Simulation summary

ordered Sc0.125Al0.875N [Cm], interstitial Ar atom, ordered alloy
functional: DD-RSH-CAM
remark: the guest may have taken a host atom's site; this charge state isn't settled
distance from the Ar atom to its nearest neighbour, Al (charge +4): 2.51 Å